Relaxed structures from a DFT study of the aqueous cleavage of the Al-O bond of Al(OH)2(H2O)-OAl(OH)2(H2O) (a cluster model of Al2O3) by NH3; 3 further explicit waters

They can include metastable forms and fragments. Learned potentials proposed many of the starting structures.

The products' complex (2 Al, 17 H, 1 N and 10 O atoms, singlet), relaxed in B3LYP-D4 in a continuum of water:
30
pbc="F F F"
O -1.619 -0.466 -1.976
Al -2.359 -1.508 -0.744
O -2.816 -0.432 0.593
O -3.665 -2.408 -1.484
O -1.115 -2.493 0.055
Al 0.966 0.909 0.829
O 0.382 -0.886 1.431
O 0.715 0.27 -1.017
O -0.976 1.401 0.76
N 1.319 2.778 0.059
O 1.114 1.462 2.554
O 2.848 -1.444 -1.182
O 2.729 0.415 0.644
H -0.179 -1.53 0.88
H -3.672 0.014 0.53
H 0.044 -0.913 2.338
H -4.085 -3.108 -0.966
H -0.183 0.007 -1.393
H 1.366 -0.42 -1.289
H -0.584 -3.082 -0.497
H -1.691 0.678 0.735
H 0.642 3.492 0.341
H 1.357 2.799 -0.963
H 2.231 3.106 0.389
H 2.977 -0.782 -0.433
H -1.507 -0.827 -2.866
H 3.512 -1.215 -1.849
H -1.251 2.053 0.099
H 0.299 1.808 2.94
H 3.199 0.32 1.482
